{"formula": "the reaction CCHCHCCCO* → CCHCHCC* + CO* on Mo(111)", "xc": "harmonic transition-state theory on optB88-vdW//rev-vdW-DF2", "remark": "the same calculation in rev-vdW-DF2 missed its lab check on barriers; the barrier may be too low, as DFT didn't follow the whole path", "log10 k_fwd (s⁻¹) at 200 °C": 6.7, "log10 k_fwd (s⁻¹) at 300 °C": 7.9, "log10 k_fwd (s⁻¹) at 400 °C": 8.7, "common logarithm of the rate constant of the back reaction in s⁻¹ per site, at 300 °C and unit coverages": 4.8}
{"formula": "reaction OH* → H* + O* on Al-terminated RuAl(100) precovered with 20.5 O per nm²", "case": "simulation cell of 1.07 nm² in the surface plane", "xc": "harmonic transition-state theory on optB88-vdW//rev-vdW-DF2", "remark": "the same calculation in rev-vdW-DF2 missed its lab check on clean surfaces' barriers; the surface itself rearranges; the layer rearranges into a higher form than its reference, and a lower one may exist; an adsorbed state may be short-lived; the layer has a lower arrangement that the search missed; the barrier may be too high, as the path starts above the reactants' lowest state; the saddle has no imaginary mode on a rigid slab; may include a further rebuilding of the surface", "log10 k_fwd (s⁻¹) at 200 °C": -16.1, "log10 k_fwd (s⁻¹) at 300 °C": -10.9, "log10 k_fwd (s⁻¹) at 400 °C": -7.3}
{"formula": "dissociation of adsorbed Mo(NH3)Br into adsorbed Mo(NH2)Br and H on Mo/N-terminated β-Mo2N(001)", "xc": "harmonic transition-state theory on rev-vdW-DF2", "remark": "this method missed its lab check on barriers", "log10 k_fwd (s⁻¹) at 200 °C": 5.5, "log10 k_fwd (s⁻¹) at 300 °C": 6.6, "log10 k_fwd (s⁻¹) at 400 °C": 7.3}
{"formula": "conversion of adsorbed NH3 and adsorbed oxygen into adsorbed NH2 and adsorbed OH on Ir(111)", "xc": "harmonic transition-state theory on r2SCAN+rVV10//rev-vdW-DF2", "remark": "the same calculation in rev-vdW-DF2 missed its lab check on barriers", "log10 of the forward rate constant in site⁻¹ s⁻¹ at 200 °C and unit coverages": 1.8, "log10 of the forward rate constant in site⁻¹ s⁻¹ at 300 °C and unit coverages": 3.6, "log10 of the forward rate constant in site⁻¹ s⁻¹ at 400 °C and unit coverages": 4.9, "common logarithm of the rate constant of the back reaction in s⁻¹ per site, at 300 °C and unit coverages": 9.1}
{"formula": "PH3(ads) → PH2(ads) + H(ads) on CoSi(100) with mixed Co/Si termination", "xc": "harmonic transition-state theory on RPBE//rev-vdW-DF2", "remark": "the saddle is mainly another motion than the bond's breaking", "log10 k_fwd (s⁻¹) at 200 °C": 4.0, "log10 k_fwd (s⁻¹) at 300 °C": 5.5, "log10 k_fwd (s⁻¹) at 400 °C": 6.6, "common logarithm of the rate constant of the back reaction in s⁻¹ per site, at 300 °C and unit coverages": 8.0, "log10 of the fraction of gas-phase collisions with the surface that lead to reaction at 300 °C": -1.2}
{"formula": "BF* → B* + F* on Ru(0001)", "xc": "harmonic transition-state theory on optB88-vdW//rev-vdW-DF2", "remark": "the same calculation in rev-vdW-DF2 missed its lab check on barriers", "log10 k_fwd (s⁻¹) at 200 °C": -8.3, "log10 k_fwd (s⁻¹) at 300 °C": -4.7, "log10 k_fwd (s⁻¹) at 400 °C": -2.1, "common logarithm of the rate constant of the back reaction in s⁻¹ per site, at 300 °C and unit coverages": 7.0}
{"formula": "surface decomposition of MoCl5* to MoCl4* + Cl* on the Si termination of tetragonal-phase MoSi2(112)", "xc": "harmonic transition-state theory on r2SCAN+rVV10//rev-vdW-DF2", "remark": "the same calculation in rev-vdW-DF2 missed its lab check on barriers", "log10 k_fwd (s⁻¹) at 200 °C": 13.0, "log10 k_fwd (s⁻¹) at 300 °C": 13.1, "log10 k_fwd (s⁻¹) at 400 °C": 13.1, "common logarithm of the rate constant of the back reaction in s⁻¹ per site, at 300 °C and unit coverages": 6.4, "log10 of the fraction of gas-phase collisions with the surface that lead to reaction at 300 °C": 0.0}
{"formula": "elementary step AlHCl* + * → AlCl* + H* on Rh(111)", "xc": "harmonic transition-state theory on rev-vdW-DF2", "remark": "this method missed its lab check on barriers; a bond is so stretched that an adsorbate may be little more than its pieces", "log10 k_fwd (s⁻¹) at 200 °C": 13.0, "log10 k_fwd (s⁻¹) at 300 °C": 13.1, "log10 k_fwd (s⁻¹) at 400 °C": 13.1}
{"formula": "transfer of C2H5 from adsorbed Cu(C2H5) to the Cu(111) surface, leaving a Cu adatom", "xc": "harmonic transition-state theory on rev-vdW-DF2", "remark": "this method missed its lab check on barriers", "log10 k_fwd (s⁻¹) at 200 °C": 6.5, "log10 k_fwd (s⁻¹) at 300 °C": 7.5, "log10 k_fwd (s⁻¹) at 400 °C": 8.1, "common logarithm of the rate constant of the back reaction in s⁻¹ per site, at 300 °C and unit coverages": 10.8}
{"formula": "SiH2F* → SiH2* + F* on the Si/Ti-terminated C54-TiSi2(131) surface (lattice parameters a < b < c)", "xc": "harmonic transition-state theory on RPBE//rev-vdW-DF2", "log10 k_fwd (s⁻¹) at 200 °C": 11.7, "log10 k_fwd (s⁻¹) at 300 °C": 11.9, "log10 k_fwd (s⁻¹) at 400 °C": 12.1, "common logarithm of the rate constant of the back reaction in s⁻¹ per site, at 300 °C and unit coverages": 6.2}
{"formula": "Al(C2H5)2I* → Al(C2H5)2* + I* on the Al-terminated Al3Ti(110) surface", "xc": "harmonic transition-state theory on RPBE//rev-vdW-DF2", "log10 k_fwd (s⁻¹) at 200 °C": 11.0, "log10 k_fwd (s⁻¹) at 300 °C": 11.2, "log10 k_fwd (s⁻¹) at 400 °C": 11.3, "common logarithm of the rate constant of the back reaction in s⁻¹ per site, at 300 °C and unit coverages": 8.4, "log10 of the fraction of gas-phase collisions with the surface that lead to reaction at 300 °C": -4.7}
{"formula": "reaction Ta((CH3)3CN)(CH3NCH2)(N(CH3)2)2* → Ta((CH3)3CN)(N(CH3)2)2* + CH3NCH2* on N-terminated ε-TaN(10-11)", "xc": "harmonic transition-state theory on r2SCAN+rVV10//rev-vdW-DF2", "remark": "the same calculation in rev-vdW-DF2 missed its lab check on barriers", "log10 k_fwd (s⁻¹) at 200 °C": 9.8, "log10 k_fwd (s⁻¹) at 300 °C": 10.4, "log10 k_fwd (s⁻¹) at 400 °C": 10.7, "common logarithm of the rate constant of the back reaction in s⁻¹ per site, at 300 °C and unit coverages": -10.3}
{"formula": "reaction Al(EtCp)Cl* → Al(EtCp)* + Cl* on Al/Co-terminated CoAl(110)", "xc": "harmonic transition-state theory on r2SCAN+rVV10//rev-vdW-DF2", "remark": "the same calculation in rev-vdW-DF2 missed its lab check on barriers; the barrier may be too low, as DFT didn't follow the whole path; the slab's lower magnetic state isn't used", "log10 k_fwd (s⁻¹) at 200 °C": 2.4, "log10 k_fwd (s⁻¹) at 300 °C": 4.1, "log10 k_fwd (s⁻¹) at 400 °C": 5.3, "common logarithm of the rate constant of the back reaction in s⁻¹ per site, at 300 °C and unit coverages": 6.4}
{"formula": "reaction Co(CO)* → Co* + CO* on Si-terminated CoSi2(111) precovered with 2.7 Co per nm²", "case": "simulation cell of 1.12 nm² in the surface plane", "xc": "harmonic transition-state theory on r2SCAN+rVV10//rev-vdW-DF2", "remark": "the same calculation in rev-vdW-DF2 missed its lab check on clean surfaces' barriers; may include the slab's own magnetism; only an estimate, as no saddle converged", "log10 k_fwd (s⁻¹) at 200 °C": -0.2, "log10 k_fwd (s⁻¹) at 300 °C": 2.0, "log10 k_fwd (s⁻¹) at 400 °C": 3.5}
{"formula": "the reaction Cu(dmap)2* → Cu(CH3N(CH3)CH2CH(CH2)O)(dmap)* + H* on Al-terminated θ-CuAl2(001) precovered with 1.6 dmap per nm²", "case": "1.83 nm² cell, dmap: 1-dimethylamino-2-propoxide", "xc": "harmonic transition-state theory on RPBE//rev-vdW-DF2", "remark": "the layer rearranges into a higher form than its reference, and a lower one may exist; the surface itself rearranges; a lower path, on which other bonds change too, may exist; may be too fast, as any rise to the separated fragments isn't counted", "log10 k_fwd (s⁻¹) at 200 °C": -20.5, "log10 k_fwd (s⁻¹) at 300 °C": -14.6, "log10 k_fwd (s⁻¹) at 400 °C": -10.5}
{"formula": "the reaction CCC* → C2* + C* on Si-terminated MnP-type RhSi(011) (axes b < a < c)", "xc": "harmonic transition-state theory on RPBE//rev-vdW-DF2", "log10 k_fwd (s⁻¹) at 200 °C": -9.9, "log10 k_fwd (s⁻¹) at 300 °C": -5.8, "log10 k_fwd (s⁻¹) at 400 °C": -3.0, "common logarithm of the rate constant of the back reaction in s⁻¹ per site, at 300 °C and unit coverages": 0.4}
{"formula": "the reaction SiBrN(CH3)2* → SiN(CH3)2* + Br* on Si-terminated NbSi2(10-12)", "xc": "harmonic transition-state theory on optB88-vdW//rev-vdW-DF2", "remark": "the same calculation in rev-vdW-DF2 missed its lab check on barriers", "log10 k_fwd (s⁻¹) at 200 °C": 7.3, "log10 k_fwd (s⁻¹) at 300 °C": 8.4, "log10 k_fwd (s⁻¹) at 400 °C": 9.2, "common logarithm of the rate constant of the back reaction in s⁻¹ per site, at 300 °C and unit coverages": 3.7}
{"formula": "AlCl2(ads) → AlCl(ads) + Cl(ads) on Al3Sc(111) with mixed Al/Sc termination", "xc": "harmonic transition-state theory on RPBE//rev-vdW-DF2", "log10 k_fwd (s⁻¹) at 200 °C": 11.0, "log10 k_fwd (s⁻¹) at 300 °C": 11.3, "log10 k_fwd (s⁻¹) at 400 °C": 11.5, "common logarithm of the rate constant of the back reaction in s⁻¹ per site, at 300 °C and unit coverages": 10.5}
{"formula": "the reaction RhCl(CO)2* + AlCl3* → AlCl4* + Rh(CO)2* on Al/Rh-terminated RhAl(110)", "xc": "harmonic transition-state theory on optB88-vdW//rev-vdW-DF2", "remark": "the same calculation in rev-vdW-DF2 missed its lab check on barriers; a lower path, on which other bonds change too, may exist; only an estimate, as no saddle converged", "log10 of the forward rate constant in site⁻¹ s⁻¹ at 200 °C and unit coverages": 11.5, "log10 of the forward rate constant in site⁻¹ s⁻¹ at 300 °C and unit coverages": 11.9, "log10 of the forward rate constant in site⁻¹ s⁻¹ at 400 °C and unit coverages": 12.1, "common logarithm of the rate constant of the back reaction in s⁻¹ per site, at 300 °C and unit coverages": 8.2}
{"formula": "reaction Ni(dmap)* + H* → Ni* + Hdmap* on Ni/Si-terminated NiSi(111)", "case": "Hdmap: 1-dimethylamino-2-propanol, dmap: 1-dimethylamino-2-propoxide", "xc": "harmonic transition-state theory on optB88-vdW//rev-vdW-DF2", "remark": "the same calculation in rev-vdW-DF2 missed its lab check on barriers; the saddle is only one stage's, and another may be higher; a much lower path may exist; DFT didn't follow the whole path", "log10 of the forward rate constant in site⁻¹ s⁻¹ at 200 °C and unit coverages": -12.4, "log10 of the forward rate constant in site⁻¹ s⁻¹ at 300 °C and unit coverages": -7.8, "log10 of the forward rate constant in site⁻¹ s⁻¹ at 400 °C and unit coverages": -4.6, "common logarithm of the rate constant of the back reaction in s⁻¹ per site, at 300 °C and unit coverages": 7.9}
{"formula": "WO(OH)Cl2* → WOCl2* + OH* on Si-terminated tetragonal WSi2(112)", "xc": "harmonic transition-state theory on rev-vdW-DF2", "remark": "this method missed its lab check on barriers; the surface itself rearranges", "log10 k_fwd (s⁻¹) at 200 °C": 12.3, "log10 k_fwd (s⁻¹) at 300 °C": 12.5, "log10 k_fwd (s⁻¹) at 400 °C": 12.6, "common logarithm of the rate constant of the back reaction in s⁻¹ per site, at 300 °C and unit coverages": 6.0}
{"formula": "reaction Si2* → 2 Si* on Si-terminated NiSi2(111)", "xc": "harmonic transition-state theory on rev-vdW-DF2", "remark": "this method missed its lab check on barriers; an adsorbate's atoms are at most weakly bonded to each other", "log10 k_fwd (s⁻¹) at 200 °C": 12.1, "log10 k_fwd (s⁻¹) at 300 °C": 12.2, "log10 k_fwd (s⁻¹) at 400 °C": 12.2}
{"formula": "the reaction Al(N(CH3)2)(iPr-amd)* → Al(iPr-amd)* + N(CH3)2* on Al/Ni-terminated NiAl(110)", "case": "iPr-amd: N,N'-diisopropylacetamidinate", "xc": "harmonic transition-state theory on optB88-vdW//rev-vdW-DF2", "remark": "the same calculation in rev-vdW-DF2 missed its lab check on barriers; the saddle has no imaginary mode on a rigid slab; the saddle is mainly another motion than the bond's breaking", "log10 k_fwd (s⁻¹) at 200 °C": 2.4, "log10 k_fwd (s⁻¹) at 300 °C": 4.3, "log10 k_fwd (s⁻¹) at 400 °C": 5.7, "common logarithm of the rate constant of the back reaction in s⁻¹ per site, at 300 °C and unit coverages": 9.3}